| Crystal | Space group | System | Functional | Remark | Result |
|---|---|---|---|---|---|
| CdZn4SeTe4 | No. 8 | - | PBEsol+D3(BJ) | - | computed widest DOS gap near the Fermi level EF 0.438 eV; computed E_gap (HOMO-LUMO) 0.438 eV |
| V2IrC | No. 194 | neutral v_Ir center, 32-atom cell, from the pure elements | HSE06 hybrid DFT | doubtful: it includes the strain energy of another functional's geometry | E_form 3.49 eV |
| Ta3NbW4 | Pmmm | neutral Ta vacancy (site 2 of 2), 32-atom cell | r2SCAN meta-GGA | - | density of electronic states g(E) within roughly 0.4 eV on either side of the Fermi level 0.764 states/eV per atom |
| W3Mo2Ge2Si8 | No. 12 | - | r2SCAN+D3(BJ)+SOC | - | computed band gap 0.00 eV |